With DFT-r2SCAN, we obtain for tetragonal CrFe$_2$Ni (I$\bar{4}$m2, No. 119) a states at the Fermi level per eV per atom of its element (Cr 3d) of 0.61, a states at the Fermi level per eV per atom of its element (Fe 3d) of 0.67 and a states at the Fermi level per eV per atom of its element (Ni 3d) of 0.35.

With DFT-r2SCAN, we obtain for tetragonal CaMg$_4$Ga$_2$ (P4$_2$/mnm, No. 136) a states at the Fermi level per eV per atom of its element (Ca 3d) of 0.42, a states at the Fermi level per eV per atom of its element (Ga 4s) of 0.044 and a states at the Fermi level per eV per atom of its element (Ga 4p) of 0.84.

With r2SCAN+rVV10, we obtain for rhombohedral TaW$_2$Se$_4$S$_2$ (R3m, No. 160) a states at the Fermi level per eV per atom of its element (Ta 5d) of 1.43, a states at the Fermi level per eV per atom of its element (W 5d) of 0.14, a states at the Fermi level per eV per atom of its element (Se 4p) of 0.029 and a states at the Fermi level per eV per atom of its element (S 3p) of 0.19.

Calculations on orthorhombic CuSeF (Pmn2$_1$, No. 31) with DFT-r2SCAN yield a states at the Fermi level per eV per atom of its element (Cu 3d) of 0.33, a states at the Fermi level per eV per atom of its element (Se 4p) of 0.45 and a states at the Fermi level per eV per atom of its element (F 2p) of 0.061.

With DFT-r2SCAN, we obtain for orthorhombic IrCu$_4$Zn$_3$ (Immm, No. 71) a states at the Fermi level per eV per atom of its element (Ir 5d) of 0.54, a states at the Fermi level per eV per atom of its element (Cu 3d) of 0.077 and a states at the Fermi level per eV per atom of its element (Zn 3d) of 0.009.

Calculations on orthorhombic TaCrAl (Imma, No. 74) with DFT-r2SCAN yield a states at the Fermi level per eV per atom of its element (Ta 5d) of 0.87, a states at the Fermi level per eV per atom of its element (Cr 3d) of 0.59 and a states at the Fermi level per eV per atom of its element (Al 3p) of 0.15.

Calculations on FeRhAl2 (I4/mmm) with DFT-r2SCAN yield a states at the Fermi level per eV per atom of its element (Fe 3d) of 0.35, a states at the Fermi level per eV per atom of its element (Rh 4d) of 0.24 and a states at the Fermi level per eV per atom of its element (Al 3p) of 0.12.

Calculations on orthorhombic ScFe$_5$Al$_7$ (Imm2, No. 44) with DFT-r2SCAN yield a states at the Fermi level per eV per atom of its element (Sc 3d) of 0.58, a states at the Fermi level per eV per atom of its element (Fe 3d) of 0.47 and a states at the Fermi level per eV per atom of its element (Al 3p) of 0.16.